Task: estimate the r²SCAN-D4//ωB97X-D3(BJ) result for the gas-phase ligand exchange HfHI3 + AlH3 → HfH2I2 + AlH2I (remark: not checked against measurements).
Answer: heat of reaction ΔH at 298 K 48.0 kJ mol⁻¹

Q: What does ωB97M-V//ωB97X-D3(BJ) give for the protolytic elimination of C2H6 from Al(C2H5)2(CH3O) + CH3OH to form Al(C2H5)(CH3O)2 in the gas phase?
A: The heat of reaction ΔH at 298 K is -146.5 kJ mol⁻¹, the reaction Gibbs free energy (T = 100 °C, p = 1 bar) is -140.8 kJ mol⁻¹, the reaction Gibbs free energy (T = 200 °C, p = 1 bar) is -139.0 kJ mol⁻¹, the reaction Gibbs free energy (T = 300 °C, p = 1 bar) is -137.0 kJ mol⁻¹ and the reaction Gibbs free energy (T = 400 °C, p = 1 bar) is -134.9 kJ mol⁻¹.

Task: estimate the CCSD(T)//ωB97X-D3(BJ) result for the protolytic elimination of HF from GaF3 + CH3CH2OH to form Ga(CH3CH2O)F2 in the gas phase.
Answer: heat of reaction ΔH at 298 K 9.4 kJ mol⁻¹

Task: estimate the CCSD(T)//ωB97X-D3(BJ) result for the gas-phase protolysis ReF6 + HCOOH → Re(HCOO)F5 + HF (remark: the same calculation in ωB97M-V missed its lab check on transition metals' reaction enthalpies; strong spin-orbit coupling is left out).
Answer: heat of reaction ΔH at 298 K 7.2 kJ mol⁻¹

Task: estimate the PW6B95-D3(BJ)//ωB97X-D3(BJ) result for the formation of CH3Si(CH3)2SiClF2 from SiCl(CH3)3 and SiF2 via gas-phase insertion.
Answer: heat of reaction ΔH at 298 K -122.3 kJ mol⁻¹

Q: What does r²SCAN-D4//ωB97X-D3(BJ) give for the gas-phase insertion ScCp2Cl + SiH2 → Sc(SiH2Cl)Cp2 (remark: the same calculation in ωB97M-V missed its lab check on transition metals' reaction enthalpies; the bond is only partly broken in the product)?
A: The heat of reaction ΔH at 298 K is -185.4 kJ mol⁻¹.

Q: What does CCSD(T)//ωB97X-D3(BJ) give for the gas-phase silylation BBr3 + Si2Cl6 → BBr2SiCl3 + SiBrCl3 (remark: not checked against measurements)?
A: The heat of reaction ΔH at 298 K is -12.7 kJ mol⁻¹.

Task: estimate the ωB97M-V//ωB97X-D3(BJ) result for the gas-phase ligand exchange TiHCpCl2 + BH3 → TiH2CpCl + BH2Cl (remark: not checked against measurements).
Answer: heat of reaction ΔH at 298 K 87.1 kJ mol⁻¹, reaction Gibbs free energy (T = 100 °C, p = 1 bar) 79.2 kJ mol⁻¹, reaction Gibbs free energy (T = 200 °C, p = 1 bar) 77.0 kJ mol⁻¹, reaction Gibbs free energy (T = 300 °C, p = 1 bar) 74.9 kJ mol⁻¹ and reaction Gibbs free energy (T = 400 °C, p = 1 bar) 72.6 kJ mol⁻¹

Task: estimate the r²SCAN-D4//ωB97X-D3(BJ) result for the gas-phase oxidative addition of CH3CH2I to Ir(Me-amd)(CO), giving Ir(Me-amd)(C2H5)I(CO) (Me-amd: N,N'-dimethylacetamidinate) (remark: the same calculation in ωB97M-V missed its lab check on transition metals' reaction enthalpies).
Answer: heat of reaction ΔH at 298 K -254.3 kJ mol⁻¹

Task: estimate the PW6B95-D3(BJ)//ωB97X-D3(BJ) result for the formation of Mo(GeH2Cl)Cl4 from MoCl5 and GeH2 via gas-phase insertion (remark: the same calculation in ωB97M-V missed its lab check on transition metals' reaction enthalpies; the bond is only partly broken in the product).
Answer: heat of reaction ΔH at 298 K -218.4 kJ mol⁻¹

Q: What does r²SCAN-D4//ωB97X-D3(BJ) give for the bimolecular gas-phase exchange AlH2Cl + SiH4 → AlH3 + SiH3Cl (remark: not checked against measurements)?
A: The heat of reaction ΔH at 298 K is 80.1 kJ mol⁻¹.

Task: estimate the PBE0-D3(BJ)//ωB97X-D3(BJ) result for the gas-phase reaction Ru(chd)(CO)2 + Si(OH)(NH2)3 → RuH(OSi(NH2)3)(chd)(CO)2 (second reactant: a molecular model of a silanol on nitride; surface modeled: silicon nitride; chd: 1,3-cyclohexadiene) (remark: not checked against measurements; the new group bends back onto the metal, which a surface may not allow).
Answer: heat of reaction ΔH at 298 K -52.4 kJ mol⁻¹

Task: estimate the CCSD(T)//ωB97X-D3(BJ) result for the addition reaction MoOCl4 + HF → Mo(OH)Cl4F in the gas phase (remark: not checked against measurements).
Answer: heat of reaction ΔH at 298 K 87.4 kJ mol⁻¹

Task: estimate the PW6B95-D3(BJ)//ωB97X-D3(BJ) result for the gas-phase silylation Ir(acac)(COD) + SiHCl3 → Ir(SiCl3)(COD) + Hacac (Hacac: acetylacetone (enol), acac: acetylacetonate, cod: 1,5-cyclooctadiene) (remark: not checked against measurements; an atom bridges the metal and another atom in the product).
Answer: heat of reaction ΔH at 298 K 83.0 kJ mol⁻¹

Task: estimate the r²SCAN-D4//ωB97X-D3(BJ) result for the homogeneous gas-phase step Rh(Me-amd)(CO)2 + O ⟶ Rh(CH3NC(CH3)NCH2)(CO)2 + OH, with Me-amd = N,N'-dimethylacetamidinate (Me-amd: N,N'-dimethylacetamidinate) (remark: the same calculation in ωB97M-V missed its lab check on transition metals' reaction enthalpies).
Answer: heat of reaction ΔH at 298 K -95.9 kJ mol⁻¹

Q: What does ωB97M-V//ωB97X-D3(BJ) give for the bimolecular gas-phase exchange ReF6 + SiH(CH3)3 → ReHF5 + SiF(CH3)3 (remark: not checked against measurements; strong spin-orbit coupling is left out)?
A: The heat of reaction ΔH at 298 K is -73.0 kJ mol⁻¹, the reaction Gibbs free energy (T = 100 °C, p = 1 bar) is -81.7 kJ mol⁻¹, the reaction Gibbs free energy (T = 200 °C, p = 1 bar) is -84.1 kJ mol⁻¹, the reaction Gibbs free energy (T = 300 °C, p = 1 bar) is -86.4 kJ mol⁻¹ and the reaction Gibbs free energy (T = 400 °C, p = 1 bar) is -88.8 kJ mol⁻¹.